Calculated properties

HISS gives Si on Ga's site with added H near the interface of Si3N4 on the polar faces of GaN (3.3 Å into the GaN from interface 1, the Ga face, (0001), of GaN against Si3N4) (remark: one site in one model; the passivant doesn't stay bonded at the defect; not checked against measurements) a passivation reaction energy (negative if exothermic) exchanging atoms with H2 molecules (Fermi level at mid-gap of GaN) of 0.44 eV.